Simulation summary

formula & symmetry & functional & result \\
\hline
TlSrYCl$_{6}$ & P-31c & r²SCAN+rVV10 & electron density of states mass 3.4 m_e; effective density of conduction states at 300 K 1.6e+20 per cm³; distance to the next conduction band 0.03 eV; hole mass 0.97 m_e; hole density of states mass 0.93 m_e; effective density of valence states at 300 K 2.2e+19 per cm³ \\
KMgCoCl$_{5}$ & C2/c & r²SCAN+U+rVV10 & electron density of states mass 24 m_e; effective density of conduction states at 300 K 2.9e+21 per cm³; distance to the next conduction band of its spin 0.00 eV; hole mass 17 m_e; hole density of states mass 13 m_e; effective density of valence states at 300 K 1.2e+21 per cm³ \\
Cs$_{6}$Cr$_{2}$O$_{7}$ & P2$_{1}$/c & r²SCAN+U & electron density of states mass 14 m_e; effective density of conduction states at 300 K 1.3e+21 per cm³; distance to the next conduction band of its spin 0.00 eV; hole mass 16 m_e; hole density of states mass 11 m_e; effective density of valence states at 300 K 9.5e+20 per cm³ \\
Sr2Sn(OH)8 & P21/c & DFT-r2SCAN & electron density of states mass 0.45 m_e; effective density of conduction states at 300 K 7.7e+18 per cm³; distance to the next conduction band 1.11 eV; hole mass 8.9 m_e; hole density of states mass 12 m_e; effective density of valence states at 300 K 1e+21 per cm³ \\
SrAt$_{2}$·2H$_{2}$O & C2/c & DFT-r2SCAN & electron density of states mass 0.23 m_e; effective density of conduction states at 300 K 2.7e+18 per cm³; distance to the next conduction band 1.52 eV; hole mass 0.72 m_e; hole density of states mass 1.8 m_e; effective density of valence states at 300 K 6e+19 per cm³ \\
K3IrCl7 & Cm & r²SCAN+rVV10 & electron density of states mass 10 m_e; effective density of conduction states at 300 K 7.9e+20 per cm³; distance to the next conduction band of its spin 2.13 eV; hole mass 4.7 m_e; hole density of states mass 4.4 m_e; effective density of valence states at 300 K 2.3e+20 per cm³ \\
Ba$_{2}$SiSe$_{4}$ & Pnma & r²SCAN+rVV10 & electron density of states mass 0.83 m_e; effective density of conduction states at 300 K 1.9e+19 per cm³; distance to the next conduction band 0.14 eV; hole mass 1.1 m_e; hole density of states mass 4.0 m_e; effective density of valence states at 300 K 2e+20 per cm³ \\
Mo$_{3}$Te$_{4}$Se$_{2}$ & P3m1 & r²SCAN+rVV10 & electron density of states mass 1.5 m_e; effective density of conduction states at 300 K 4.4e+19 per cm³; distance to the next conduction band 0.89 eV; hole mass 1.3 m_e; hole density of states mass 2.1 m_e; effective density of valence states at 300 K 7.4e+19 per cm³ \\
RbYBe2Br8 & R-3 & r²SCAN+rVV10 & electron density of states mass 8.4 m_e; effective density of conduction states at 300 K 6.1e+20 per cm³; distance to the next conduction band 0.00 eV; hole mass 4.7 m_e; hole density of states mass 8.2 m_e; effective density of valence states at 300 K 5.9e+20 per cm³ \\
Cs2RbBiF6 & Fm-3m & DFT-r2SCAN & electron density of states mass 4.1 m_e; effective density of conduction states at 300 K 2.1e+20 per cm³; distance to the next conduction band 0.31 eV; hole mass 2.3 m_e; hole density of states mass 5.0 m_e; effective density of valence states at 300 K 2.8e+20 per cm³ \\
PbErCuSe3 & Pnma & DFT-r2SCAN & electron density of states mass 2.4 m_e; effective density of conduction states at 300 K 9.1e+19 per cm³; distance to the next conduction band 0.00 eV; hole mass 0.87 m_e; hole density of states mass 1.1 m_e; effective density of valence states at 300 K 3e+19 per cm³ \\
MnNb$_{3}$(PO$_{4}$)$_{6}$ & P1 & r²SCAN+U & electron density of states mass 3.9 m_e; effective density of conduction states at 300 K 1.9e+20 per cm³; distance to the next conduction band of its spin 0.92 eV; distance to the conduction bottom of the other spin 1.01 eV; hole mass 6.9 m_e; hole density of states mass 6.7 m_e \\